{"formula": "rhombohedral UO2F2 (uranyl fluoride)", "sg": "R-3m", "case": "holes in the valence band", "xc": "r²SCAN with spin–orbit coupling", "maximum S²σ/τ at room temperature [×10¹⁰ W/(m K² s)]": 7.6, "maximum S²σ/τ at 600 K [×10¹⁰ W/(m K² s)]": 18, "maximum S²σ/τ at 900 K [×10¹⁰ W/(m K² s)]": 23}
{"formula": "hexagonal Zn3Sr4F14", "sg": "P-62m", "case": "electron carriers", "xc": "r²SCAN with spin–orbit coupling", "maximum S²σ/τ at room temperature [×10¹⁰ W/(m K² s)]": 3.1, "maximum S²σ/τ at 600 K [×10¹⁰ W/(m K² s)]": 8.6, "maximum S²σ/τ at 900 K [×10¹⁰ W/(m K² s)]": 15}